Simulation summary

Formula  Symmetry  Method  Result
AuSbO4  Cc, no. 9  r2SCAN meta-GGA  average electron effective mass 0.42 m_0
Sr2CuAu4Al3  P-4m2  r2SCAN meta-GGA  ε2^inter(0.5 eV) 87; ε2^inter(0.75 eV) 52; ε2^inter(1 eV) 39; ε2^inter(1.25 eV) 29; ε2^inter(1.5 eV) 24; ε2^inter(2 eV) 13
Ca5Mg4Ga  P4/mmm, no. 123  r2SCAN meta-GGA  CIE L* 82; a* value 2; CIE 1976 b* coordinate 3; CIELAB chroma C* 4
TaNb4W3  Pmna  r2SCAN meta-GGA  optical absorption per unit volume of a small spherical particle in water between 400 and 700 nm 12 μm²/μm³; optical absorption per unit volume of a small spherical particle in water between 700 and 1350 nm 4.7 μm²/μm³